Computed values

With r2SCAN+rVV10 with HSE06 band edges, we obtain for the Cmcm BaPdS2(010)/F-43m ZnSe(110) heterojunction a valence offset (film less substrate) of -0.174 eV and a conduction offset (film less substrate) of -1.31 eV. With HSE06 with spin–orbit coupling, we obtain for the ZnSe/ZnCdS (37.5% Zn) interface (substrate: GaAs(110)) an electron barrier from the first layer into the second of -0.451 eV, a hole barrier from the first layer into the second of 0.576 eV, a theoretical first layer's gap of 2.32 eV and a theoretical second layer's gap of 2.44 eV. Calculations on the R-3m CaCN2(11-20)/I-42d CuGaS2(101) heterojunction, fit 2 with r2SCAN+rVV10 with HSE06 band edges yield a valence offset (film less substrate) of -1.03 eV and a conduction offset (film less substrate) of 1.64 eV. With r2SCAN+rVV10 with HSE06 band edges, we obtain for P-6m2 WN(10-10) on Fd-3m Ge(111), fit 3 (remark: this method failed a lab check: a barrier's change between two metals on one substrate) an electron barrier of 0.747 eV and a hole barrier of -0.0756 eV. With r2SCAN+rVV10 with HSE06 band edges, we obtain for the Fm-3m NaI(100)/P63/mmc Sc2O2S(0001) heterojunction a valence offset (film less substrate) of 0.0889 eV and a conduction offset (film less substrate) of 1.31 eV. With r2SCAN+rVV10, we obtain for P63/mmc Nb2AlC(0001) deposited on R-3c Cr2O3(0001) a shortest distance across of 2.20 Å and an interface dipole of 2.12 eV. With r2SCAN+rVV10 with HSE06 band edges, we obtain for the CdBr2/GeSe vdW heterojunction (remark: this method failed a lab check: barrier for holes) a hole barrier from the lower sheet into the upper of 2.93 eV. Calculations on F-43m AlP(110) on P42/mnm SnO2(100), fit 2 with r2SCAN+rVV10 yield a work of separation of 1.59 J/m², a shortest distance across of 1.65 Å and an interface dipole of -0.815 eV. With r2SCAN+rVV10, we obtain for I4/mcm RbN3(100) deposited on P-3m1 CaZn2P2(10-11) a work of separation of 0.463 J/m², a shortest distance across of 2.32 Å and an interface dipole of -1.57 eV. With r2SCAN+rVV10, we obtain for P63/mmc Mg(10-10) deposited on Pm-3n Nb3Pt(100), fit 2 a work of separation of 3.01 J/m², a shortest distance across of 2.53 Å and a contact potential of -0.808 eV. With r2SCAN+rVV10, we obtain for I41/amd YSi2(001) deposited on Fm-3m Cu(100), fit 2 a work of separation of 2.82 J/m², a shortest distance across of 2.26 Å and a contact potential of 0.0393 eV. With r2SCAN+rVV10 with HSE06 band edges, we obtain for the P42/mnm TiO2(100)/P4/nmm ThOTe(001) heterojunction a valence offset (film less substrate) of -2.78 eV and a conduction offset (film less substrate) of 0.0538 eV.